- SiOCH modeled as methylated amorphous SiO₂ with 2.8 Si-CH₃ and 1.4 OH groups per nm², following O-H* + MoOF₄ → O-MoOF₃* + HF, reaction MoOF3* + H2 → MoHOF2* + HF, cell footprint 1.45 nm², gas pressure set to 10 Pa: transition-state theory on r2SCAN+rVV10 (remark: not checked against measurements; one patch of a glass that a learned potential made; the reference surface relaxed to a lower form; the slab may have a lower form) base-10 logarithm of the product desorption rate constant in s⁻¹ at 250 °C 10.0, decadic logarithm of the reaction probability per incident molecule at 250 °C -16.8